Computed values

Formula, Space group, Method, Remark, Result
tetragonal Hf₃CoRu₂, P4/mmm, r2SCAN meta-GGA, -, magnetisation 0.13 T; spin polarisation at Fermi level 54 %
orthorhombic Sr₂ZnSe₃, Pnma, r²SCAN+rVV10, -, field gradient Vzz (Zn) -1.69 ×10²¹ V/m²; field gradient's asymmetry (Zn) 0.25; quadrupole coupling size (Zn) 4.97 MHz; highest NQR line (Zn) 1.47 MHz
trigonal MgTiPt, P3̄m1, r2SCAN meta-GGA, -, interband ε2 (3 eV) 9.1; interband ε2 (5 eV) 11
trigonal Fr₃KTe₂O₈, P3̄m1, HSE06 hybrid DFT, -, calculated band gap 4.68 eV
orthorhombic Mg₁₄FeAlO₁₆, Pmmm, HSE06 hybrid DFT, -, calculated band gap 1.21 eV
KYCu2Sb2, P-3m1, r²SCAN+rVV10, -, wavelength (dip in reflectance) 400 nm; reflectance (dip in reflectance) 35 %
tetragonal Ca₃Ga₂, P4/mbm, r2SCAN meta-GGA, "metallic, and in good metals electrons carry most of the heat", bulk over shear modulus 1.67; longitudinal sound speed 4.55 km/s; transverse sound speed 2.62 km/s; mean sound speed 2.91 km/s; Debye temperature 285 K; minimum lattice thermal conductivity 0.59 W/(m K)
Hf6FeSi2, P-62m, r2SCAN meta-GGA, -, magnetisation 0.16 T; spin polarisation at Fermi level -22 %